{"formula": "Al₂W₃Si₄", "sg": "C2", "xc": "G0W0@r2SCAN", "lifetime of electrons at 2 eV by G0W0 [fs]": 12.2, "inelastic mean free path of electrons at 2 eV by G0W0 [nm]": 3.0, "inelastic mean free path of electrons at 5 eV by G0W0 [nm]": 1.28, "lifetime of holes at 2 eV by G0W0 [fs]": 7.9, "inelastic mean free path of holes at 2 eV by G0W0 [nm]": 1.7}
{"formula": "Be₄Ru", "sg": "Cmcm", "xc": "G0W0@r2SCAN", "lifetime of electrons at 2 eV by G0W0 [fs]": 6.4, "inelastic mean free path of electrons at 2 eV by G0W0 [nm]": 4.1, "inelastic mean free path of electrons at 5 eV by G0W0 [nm]": 1.2, "lifetime of holes at 2 eV by G0W0 [fs]": 8.6, "inelastic mean free path of holes at 2 eV by G0W0 [nm]": 2.3}
{"formula": "moncheite (platinum ditelluride)", "xc": "G0W0@r2SCAN", "lifetime of electrons at 2 eV by G0W0 [fs]": 5.3, "inelastic mean free path of electrons at 2 eV by G0W0 [nm]": 3.7, "inelastic mean free path of electrons at 5 eV by G0W0 [nm]": 2.41, "lifetime of holes at 2 eV by G0W0 [fs]": 10.8, "inelastic mean free path of holes at 2 eV by G0W0 [nm]": 7.0}
{"formula": "maslovite (PtBiTe)", "xc": "G0W0@r2SCAN", "lifetime of electrons at 2 eV by G0W0 [fs]": 8.8, "inelastic mean free path of electrons at 2 eV by G0W0 [nm]": 3.24, "inelastic mean free path of electrons at 5 eV by G0W0 [nm]": 1.3, "lifetime of holes at 2 eV by G0W0 [fs]": 10.9, "inelastic mean free path of holes at 2 eV by G0W0 [nm]": 2.9}
{"formula": "Al₂MgLi₆", "sg": "Pnnm", "xc": "G0W0@r2SCAN", "lifetime of electrons at 2 eV by G0W0 [fs]": 7.9, "inelastic mean free path of electrons at 2 eV by G0W0 [nm]": 4.1, "inelastic mean free path of electrons at 5 eV by G0W0 [nm]": 1.1, "lifetime of holes at 2 eV by G0W0 [fs]": 2.4, "inelastic mean free path of holes at 2 eV by G0W0 [nm]": 1.2}
{"formula": "ReTi₃", "sg": "Immm", "xc": "G0W0@r2SCAN", "lifetime of electrons at 2 eV by G0W0 [fs]": 4.88, "inelastic mean free path of electrons at 2 eV by G0W0 [nm]": 1.6, "inelastic mean free path of electrons at 5 eV by G0W0 [nm]": 0.5, "lifetime of holes at 2 eV by G0W0 [fs]": 4.1, "inelastic mean free path of holes at 2 eV by G0W0 [nm]": 1.0}
{"formula": "AlZnNi₂", "sg": "Fm3̄m", "xc": "G0W0@r2SCAN", "lifetime of electrons at 2 eV by G0W0 [fs]": 6.0, "inelastic mean free path of electrons at 2 eV by G0W0 [nm]": 7.7, "inelastic mean free path of electrons at 5 eV by G0W0 [nm]": 3.3, "lifetime of holes at 2 eV by G0W0 [fs]": 3.2, "inelastic mean free path of holes at 2 eV by G0W0 [nm]": 0.4}
{"formula": "Sn5SbTe4", "sg": "I4/m", "case": "start: r²SCAN", "xc": "G0W0@r2SCAN", "lifetime of electrons at 2 eV by G0W0 [fs]": 15.0, "inelastic mean free path of electrons at 2 eV by G0W0 [nm]": 17.5, "lifetime of holes at 2 eV by G0W0 [fs]": 10.7, "inelastic mean free path of holes at 2 eV by G0W0 [nm]": 7.1, "inelastic mean free path of electrons at 5 eV by G0W0 [nm]": 2.3}
{"formula": "Al₆RhLa", "sg": "P4/mmm", "xc": "G0W0@r2SCAN", "lifetime of electrons at 2 eV by G0W0 [fs]": 18.8, "inelastic mean free path of electrons at 2 eV by G0W0 [nm]": 3.8, "inelastic mean free path of electrons at 5 eV by G0W0 [nm]": 1.1, "lifetime of holes at 2 eV by G0W0 [fs]": 8.0, "inelastic mean free path of holes at 2 eV by G0W0 [nm]": 3.17}
{"formula": "ordered Sr₀.₅Ca₀.₅Al₂", "sg": "F4̄3m", "xc": "G0W0@r2SCAN", "lifetime of electrons at 2 eV by G0W0 [fs]": 9.8, "inelastic mean free path of electrons at 2 eV by G0W0 [nm]": 4.9, "inelastic mean free path of electrons at 5 eV by G0W0 [nm]": 0.9, "lifetime of holes at 2 eV by G0W0 [fs]": 4.4, "inelastic mean free path of holes at 2 eV by G0W0 [nm]": 2.4}
{"formula": "PdLi₂Ge", "sg": "F4̄3m", "xc": "G0W0@r2SCAN", "lifetime of electrons at 2 eV by G0W0 [fs]": 4.2, "inelastic mean free path of electrons at 2 eV by G0W0 [nm]": 3.9, "inelastic mean free path of electrons at 5 eV by G0W0 [nm]": 1.5, "lifetime of holes at 2 eV by G0W0 [fs]": 5.8, "inelastic mean free path of holes at 2 eV by G0W0 [nm]": 3.2}
{"formula": "AuRu₂Zr", "sg": "P4/mmm", "xc": "G0W0@r2SCAN", "lifetime of electrons at 2 eV by G0W0 [fs]": 7.9, "inelastic mean free path of electrons at 2 eV by G0W0 [nm]": 2.1, "inelastic mean free path of electrons at 5 eV by G0W0 [nm]": 1.7, "lifetime of holes at 2 eV by G0W0 [fs]": 3.3, "inelastic mean free path of holes at 2 eV by G0W0 [nm]": 1.0}